DFT-r2SCAN gives an O atom (bonded to 1 In, 2 Ga and 1 Zn; 3.33 Å from the defect) at interstitial H (charge -1; as H on metal; nearest metals In at 1.8 Å, Ga at 3.0 Å, Ga at 3.0 Å, In at 3.0 Å and Zn at 3.1 Å) in low-density amorphous InGaZnO$_4$ (4.75 g/cm³) (remark: such values missed their lab check; a learned potential made the glass; usually not the lowest form at this charge) a ¹⁷O C_Q of -3.33 MHz and an asymmetry parameter η of the electric field gradient tensor of 0.67.